Simulation summary

formula	space group	theory	result
OsGaO4	I41md, No. 109	DFT-r2SCAN	volume per atom 10.4 A^3/atom
HfTa5B4	P4/m	DFT-r2SCAN	stiffness matrix element C16 -2.5 GPa
SnHg3Te2Cl6	C2/m, No. 12	r2SCAN+rVV10	DOS-weighted average of E − E_VBM over occupied Te 5s states -10.21 eV; number of electrons in occupied 5p states per Te atom 4.4; DOS-weighted average of E − E_VBM over occupied Te 5p states -1.40 eV; number of electrons in occupied 3p states per Cl atom 5.5; DOS-weighted average of E − E_VBM over occupied Cl 3p states -1.94 eV
CrO	Cccm, No. 66	r2SCAN+U	conduction-band effective mass 1.20 mₑ
Ga4GeSb2Te	I-42m, No. 121	r2SCAN+rVV10	ΔE_f -0.21 eV atom⁻¹
GdAs	Fm-3m	r2SCAN+rVV10	shear modulus 55.9 GPa; E 136 GPa; Poisson's ratio (μ) 0.22; crystal density 7.65 g/cm^3; incompressibility K 80.3 GPa; universal anisotropy index (5G_V/G_R + K_V/K_R − 6) 0.67
TlHBr	Immm, No. 71	r2SCAN+rVV10	volume per atom 27.2 A^3/atom
Sr2In5Sn	I4mm	DFT-r2SCAN	B_0 32 GPa